First-principles data

crystal, symmetry, system, functional, remark, result
bixbyite In2O3, Ia-3, "N on O's site next to Si on In's site, charge +3, spin 1/2, on the In site with 6 O at a mean 2.19 Å, about C1 symmetry, nucleus: Si with 4 O at 1.73 to 1.82 Å and 1 N at 1.79 Å, part of the defect, 1.79 Å from the atom with the most spin", HSE06, -, spin density integrated over the atom's Voronoi cell 0.000 electrons; site-projected net spin of s character (PAW sphere) -0.004 electrons; l = 1 component of the spin population in the atom's PAW sphere -0.006 electrons; atomic d spin population ρd (PAW sphere) 0.003 electrons
amorphous SiO2 with 4.1 OH per nm², -, "C atom (in C7H9O2Si; bonded to 2 C and Si) of the adsorbed product of the step O-SiPh(OMe)2* + H2O → O-SiPh(OH)(OMe)* + MeOH (earlier: SiPh(OMe)3 binds at O-H and loses OMe as MeOH), coverage 0.69 per nm²", r2SCAN ΔSCF on r2SCAN+rVV10 geometries, "its lab check passed, but had no case like this; one small patch, and a learned potential made the glass; the surface is metastable, as it has a lower form; the product may have lower forms", "EB(C 1s) (adsorbate-free surface E_vac = 0, calibrated to one experimental line) 289.59 eV"